{"formula": "Pt₂HfSn", "sg": "No. 194", "xc": "PBE", "formation energy [eV per atom]": -0.80}
{"formula": "V₃P", "sg": "No. 223", "xc": "PBE", "shear modulus [GPa]": 126.8, "Young's modulus [GPa]": 317}